{"compound": "Y3Sc5N8", "space_group": "No. 8", "system": "neutral N_i defect, 32-atom cell, from the pure elements", "method": "r2SCAN", "formation energy [eV]": 2.65}
{"compound": "6H-BaFeO3", "system": "neutral V_Ba defect (site 2 of 2), 30-atom cell, from the pure elements", "method": "r²SCAN+rVV10", "formation energy [eV]": 8.40}
{"compound": "Hf4VC5", "space_group": "No. 166", "system": "neutral v_C defect (site 1 of 3), 30-atom cell, from the pure elements", "method": "vdW-DF2", "remark": "doubtful: it includes the strain energy of another functional's geometry", "formation energy [eV]": 1.19}
{"compound": "LaY2ScP4", "space_group": "P2/m", "system": "neutral Sc interstitial, 32-atom cell, from the pure elements", "method": "r2SCAN", "formation energy [eV]": 1.73}
{"compound": "BeCu2GeTe4", "space_group": "I-4", "system": "neutral Ge interstitial, 40-atom cell, from the pure elements", "method": "HSE06", "remark": "doubtful: it includes the strain energy of another functional's geometry", "formation energy [eV]": 2.14}
{"compound": "BeZnSe2", "space_group": "No. 8", "system": "neutral Cu_i defect, 32-atom cell, from the pure elements", "method": "r2SCAN", "formation energy [eV]": 3.38}
{"compound": "ScPtZn", "space_group": "Cmcm", "system": "neutral Zn vacancy, 36-atom cell, from the pure elements", "method": "PBEsol", "formation energy [eV]": 1.54}
{"compound": "La5YAs6", "space_group": "No. 12", "system": "neutral V_As defect (site 1 of 2), 36-atom cell, from the pure elements", "method": "LDA", "remark": "doubtful: it includes the strain energy of another functional's geometry", "formation energy [eV]": 3.37}
{"compound": "Hf2AlN", "space_group": "No. 166", "system": "neutral V_Hf defect, 28-atom cell, from the pure elements", "method": "r²SCAN+SOC", "remark": "doubtful: it includes the strain energy of another functional's geometry", "formation energy [eV]": 2.41}
{"compound": "W2RuCuAl4", "space_group": "No. 25", "system": "neutral Cu_W defect (12-fold site), 32-atom cell, from the pure elements", "method": "HSE06", "remark": "doubtful: it includes the strain energy of another functional's geometry", "formation energy [eV]": -0.13}
{"compound": "In2PAs", "space_group": "Cc", "system": "neutral As-on-P antisite (site 2 of 2), 32-atom cell, from the pure elements", "method": "PBEsol", "formation energy [eV]": 0.04}
{"compound": "SrPb3Te4", "space_group": "No. 65", "system": "neutral V_Te defect (next to 5 Pb and 1 Sr), 32-atom cell, from the pure elements", "method": "r²SCAN+rVV10", "remark": "doubtful: it includes the strain energy of another functional's geometry", "formation energy [eV]": 2.87}
{"compound": "Ta3NbV2C6", "space_group": "No. 99", "system": "neutral v_V defect (site 2 of 2), 48-atom cell, from the pure elements", "method": "PBEsol", "formation energy [eV]": 4.50}
{"compound": "In8P5As3", "space_group": "No. 156", "system": "neutral V_In defect (site 3 of 8), 48-atom cell, from the pure elements", "method": "PBEsol", "formation energy [eV]": 3.25}
{"compound": "SrRu2P2", "space_group": "I4/mmm", "system": "neutral B interstitial, 25-atom cell, from the pure elements", "method": "r²SCAN-L", "remark": "doubtful: it includes the strain energy of another functional's geometry", "formation energy [eV]": 1.34}
{"compound": "AlGa", "space_group": "No. 166", "system": "neutral H_i defect, under -1.5% of biaxial strain in the (0001) plane ({111} on the underlying cubic axes), 32-atom cell, Al-rich", "method": "MS-PBEl", "remark": "doubtful: it includes the strain energy of another functional's geometry", "formation energy [eV]": 1.00}
{"compound": "KZnB3O6", "space_group": "P-1", "system": "neutral Zn interstitial, 44-atom cell, from the pure elements", "method": "PBEsol", "formation energy [eV]": 2.30}
{"compound": "Sr2Zn4InAl3", "space_group": "No. 115", "system": "neutral V_Zn defect (site 2 of 3), 30-atom cell, from the pure elements", "method": "PBEsol", "remark": "doubtful", "formation energy [eV]": 1.22}
{"compound": "Ge13C", "space_group": "I-4m2", "system": "neutral Ge vacancy (site 2 of 7), 28-atom cell, C-rich", "method": "PBEsol", "formation energy [eV]": 2.28}
{"compound": "Sn2Ge2STe3", "space_group": "Pm", "system": "neutral Sn vacancy (2-fold site), 32-atom cell, from the pure elements", "method": "r2SCAN", "remark": "doubtful: it includes the strain energy of another functional's geometry", "formation energy [eV]": 1.49}
{"compound": "K2CuP", "space_group": "No. 63", "system": "neutral Cu_i defect, 32-atom cell, from the pure elements", "method": "HSE06", "remark": "doubtful: it includes the strain energy of another functional's geometry", "formation energy [eV]": 2.71}
{"compound": "TiNiSi", "space_group": "No. 189", "system": "neutral V_Si defect (next to 6 Ni and 3 Ti), 27-atom cell, from the pure elements", "method": "MACE-MPA-0 (machine-learned potential)", "formation energy [eV]": 2.74}
{"compound": "Ti8CO4", "space_group": "No. 115", "system": "neutral Ti_i defect, 26-atom cell, from the pure elements", "method": "HSE06", "remark": "doubtful: it includes the strain energy of another functional's geometry", "formation energy [eV]": 5.43}
{"compound": "Ta2Pt9In", "space_group": "No. 123", "system": "neutral Ta_Pt defect (site 4 of 4), 24-atom cell, from the pure elements", "method": "OFR2", "remark": "doubtful: it includes the strain energy of another functional's geometry", "formation energy [eV]": 0.44}
{"compound": "Rh14CuAl", "space_group": "No. 123", "system": "neutral V_Rh defect (site 5 of 5), 32-atom cell, from the pure elements", "method": "PBEsol", "formation energy [eV]": 1.98}
{"compound": "V3Al", "space_group": "No. 65", "system": "neutral v_Al defect, 36-atom cell, Al-rich", "method": "SevenNet-l3i5 (machine-learned potential)", "formation energy [eV]": 1.51}
{"compound": "Pt5SSe9", "space_group": "No. 156", "system": "neutral V_Se defect (site 1 of 9), 45-atom cell, from the pure elements", "method": "optB88-vdW", "remark": "doubtful: it includes the strain energy of another functional's geometry", "formation energy [eV]": 1.59}
{"compound": "Hf5IrGa2", "space_group": "No. 69", "system": "neutral V_Hf defect (4-fold site), 32-atom cell, from the pure elements", "method": "SOGGA", "remark": "doubtful: it includes the strain energy of another functional's geometry", "formation energy [eV]": 2.48}
{"compound": "LaAgCuZn3", "space_group": "No. 187", "system": "neutral V_Zn defect, 36-atom cell, from the pure elements", "method": "PBEsol", "formation energy [eV]": 1.37}
{"compound": "Nb3W5", "space_group": "Im-3m", "system": "neutral H interstitial, 32-atom cell, Nb-rich", "method": "HSE06", "remark": "doubtful: it includes the strain energy of another functional's geometry", "formation energy [eV]": -0.07}
{"compound": "Sc4Ru3Si", "space_group": "P4/mmm", "system": "neutral O interstitial, 32-atom cell, from the pure elements", "method": "LDA", "remark": "doubtful: it includes the strain energy of another functional's geometry", "formation energy [eV]": -4.43}
{"compound": "TiMoNi2Al4", "space_group": "No. 25", "system": "neutral V_Al defect (next to 4 Al, 2 Mo, 6 Ni and 2 Ti), 32-atom cell, from the pure elements", "method": "r2SCAN", "formation energy [eV]": 3.00}